Computed values

| Compound | System | Method | Remark | log10 θ_mol,eq (fractional, non-reactive) at 250 °C |
|---|---|---|---|---|
| bare Ru(0001) surface | tricarbonyl(trimethylenemethane)ruthenium adsorbed on a full inhibitor layer of C6H6 (bound by C6H6 → C6H6*; 2.5 per nm²), 1.57 nm² supercell, gas pressure 10 Pa | transition-state theory on r²SCAN+rVV10 | not checked against measurements; with estimated vibrations | -9.3 |